DFT results

[r²SCAN] α-ThSi2-type LaGe₂, +1% axial strain in the [001] direction: unit-cell parameter a = 4.288 angstrom, c-axis lattice parameter = 15.79 angstrom, density = 6.503 g cm⁻³, ⟨dNN⟩ = 2.794 angstrom, smallest first-neighbour distance of germanium = 2.543 angstrom, longest Ge bond length in the first coordination shell = 2.578 angstrom; vs measured: unstrained LaGe2 (α-ThSi2 type, I41/amd): a = 4.321, c = 14.209 Å, density = 7.059 g/cm³ (pycnometric)
[mBEEF] Ti2MoCu6 in P6/mmm: average volume per atom = 13 Å3/atom
[rVV10] CaYIr4 in F-43m: average volume per atom = 19 Å3/atom
[PBEsol] trigonal Sc₂C in No. 164, (0001) biaxial strain, ε = +1%: minimum optical phonon frequency ω_min at the Γ point (imaginary modes negative) = 207.9 1/cm
[LDA] triclinic Cd₄Zn₂Se₂TeS₃ in No. 1: calculated energy gap = 0.6 eV
[r²SCAN] trigonal InAl₂AsBi₂ in No. 156: density = 5.931 g cm⁻³, ⟨dNN⟩ = 2.683 angstrom, unit-cell parameter a = 4.418 angstrom, c-axis lattice parameter = 10.96 angstrom, average Bi-site bond length (4 nearest neighbors) = 2.767 angstrom
[PBEsol] monoclinic TaCrIr₁₀ in No. 12: vL (polycrystal) = 5.585 km/s, transverse elastic wave velocity in the polycrystal = 3.267 km/s, θD^el = 446.8 K
[r²SCAN] tetragonal Au₄Si in No. 121, under uniaxial strain of -4.5% in the [110] direction, other dimensions fixed (remark: without LO-TO splitting): highest optical phonon frequency at Γ = 346 1/cm